formula  symmetry  theory  result
La₆RuAg₅  #65  r2SCAN  interband contribution to ε_2 at 0.5 eV 67; interband contribution to ε_2 at 0.75 eV 37; interband contribution to ε_2 at 1 eV 19; interband contribution to ε_2 at 1.25 eV 15; interband contribution to ε_2 at 1.5 eV 16; interband contribution to ε_2 at 2 eV 17
TbZn₂  #74  r2SCAN  interband contribution to ε_2 at 3 eV 8.2; interband contribution to ε_2 at 5 eV 8.8